Within PBEsol, an Al-on-Li substitution (AlLi) in hexagonal antiperovskite LiBa3N (1 in 6) is found to have a substitution energy of 0.02 eV.
Within LDA, an In-on-Ge substitution (InGe) (site 6 of 6) in Sn2Ge3 (Cm) (1 in 18) (remark: doubtful: it includes the strain energy of another functional's geometry) is found to have a substitution energy of 0.40 eV.